Computed values

DFT-r2SCAN run on β-Si₃N₄, Sb_Si, spin-polarized, total moment 0 μB at charge state -1 and 1 μB at charge state -2 (remark: it has rearranged away from the named sites; such energies were too low in their lab check) finished: E_opt (vertical), electron photoionization to the conduction band from charge -2 = 1.67 eV, E_em^vert (h⁺ capture, initial q = -2) = 3.32 eV